DFT results

At the r²SCAN+rVV10 level, MgSr2SbAs (space group Cmc21, #36) shows a number of 4p electrons per arsenic atom in filled states of 5.0 and a band center ε_4p − E_VBM of occupied As states of -1.65 eV. At the r2SCAN level, Ti2AuS4 (space group Fd-3m, #227) shows a Fermi-level DOS projected onto Au 5d orbitals (per eV per Au atom) of 0.047, a Fermi-level DOS projected onto Ti 3d orbitals (per eV per Ti atom) of 1.13 and a Fermi-level DOS projected onto S 3p orbitals (per eV per S atom) of 0.077. At the r²SCAN+rVV10 level, Sn4Te3S (space group R-3m) shows a C11 of 89.0 GPa, a C12 of 24.8 GPa, a C13 of 36.7 GPa, a C33 of 71.4 GPa, a C44 of 50.2 GPa and a C14 of -21.1 GPa. At the r2SCAN level, Mg4YLa5 (space group P4/mmm, #123) shows a Fermi-level DOS projected onto La 5d orbitals (per eV per La atom) of 1.17, a Fermi-level DOS projected onto La 4f orbitals (per eV per La atom) of 0.11 and a Fermi-level DOS projected onto Y 4d orbitals (per eV per Y atom) of 0.78. At the r²SCAN+U level, BaPuP2O8 (space group C2/m, #12) shows a number of 3p electrons per phosphorus atom in filled states of 1.0, a band center ε_3p − E_VBM of occupied P states of -4.97 eV, a number of 2p electrons per oxygen atom in filled states of 5.0 and a band center ε_2p − E_VBM of occupied O states of -2.72 eV. According to r²SCAN+rVV10 shifted to the HSE06 gap, SnTlCsSe2 (space group C2/m, #12) has a real part of the refractive index at 589 nm with the electric field 21° off the a axis of 2.76, a 589 nm refractive index for polarization 57° off the c-axis of 2.82 and a nb(589 nm) of 2.86. According to r2SCAN, Rb3Cu2F6 (space group I4/mmm) has a distance between the nearest copper and fluorine atoms of 2.03 Å and a distance between the nearest rubidium and fluorine atoms of 2.81 Å. According to r2SCAN, CaLa2CoSn (space group P4/mmm) has a free-carrier plasma frequency of 3.13 eV, a root-mean-square Fermi velocity of 4.58 ×10⁵ m/s, a ρ·λ of 24.4 ×10⁻¹⁶ Ω m², a minimum unscreened plasma frequency of 1.86 eV, a maximum plasma frequency of 3.60 eV and an electrical resistivity times electron mean free path (ρ·λ) for transport along the best axis of 18.7 ×10⁻¹⁶ Ω m². According to r2SCAN, SrCuAlSi2 (space group I-4m2) has an absorptive part ε2 of the interband dielectric function averaged from 800 to 2500 nm of 13. At the r²SCAN+rVV10 level, Ge5As2Te8 (space group C2/m, #12) shows a principal component of the electric field gradient at the arsenic site of -3.29 ×10²¹ V/m², an arsenic electric field gradient (EFG) asymmetry parameter of 0.67, a size of the As NMR quadrupolar coupling CQ of 24.7 MHz and a highest pure quadrupole resonance frequency of arsenic of 13.2 MHz. At the r2SCAN level, Pt5Ba2Si (space group I4mm, #107) shows a Fermi-level DOS projected onto Ba 5d orbitals (per eV per Ba atom) of 0.17, a Fermi-level DOS projected onto Pt 5d orbitals (per eV per Pt atom) of 0.26 and a Fermi-level DOS projected onto Si 3p orbitals (per eV per Si atom) of 0.38. At the r²SCAN+U level, PuTlNaF6 (space group P-31c, #163) shows a magnitude of the Pu spin magnetic moment with spin-orbit coupling of 3.36 Bohr magnetons and a spin contribution to the total magnetic moment with SOC of 3.86 μB per formula unit.